First-principles data

cubic CsLiMoO4 by DFT (PBEsol) => mean atomic volume 21.2 Å³ per atom
LuTaO4 (Pmn21) by DFT (PBE) => electron effective mass 1.02 m0